First-principles data

Task: estimate the r2SCAN+rVV10 result for monoclinic Ba8PtN2 (space group C2/m).
Answer: mean Bader basin volume (Ba) 56.8 Å³, mean Bader basin volume (Pt) 45.4 Å³ and mean Bader basin volume (N) 25.6 Å³